compound  symmetry  method  N(EF) [per eV per atom]
CeIrAlH2  P63/mmc  r2SCAN meta-GGA  0.42
Sr4Pt3Cu  Pmm2  r2SCAN meta-GGA  0.28
terbium monotelluride (TbTe)  Fm-3m  r2SCAN+rVV10  0.53
Zr3Rh4As4  Pm  r2SCAN meta-GGA  0.64
Y4Ni6Al23  C2/m  r2SCAN meta-GGA  0.25
CaAgIn  P-62m  r2SCAN meta-GGA  0.53
Y8CAs3S3  R-3m  r2SCAN meta-GGA  0.39
Pd4Pt4Al  I4/mmm  r2SCAN meta-GGA  1.01
YAl2Sn2  Cmcm  r2SCAN meta-GGA  0.43
Ca5Ag2Au2  Cmce  r2SCAN meta-GGA  0.52
ordered Hg0.75Cd0.25Te  P-43m  r2SCAN+rVV10  0.002
VW8Mo4  R-3m  r2SCAN meta-GGA  0.38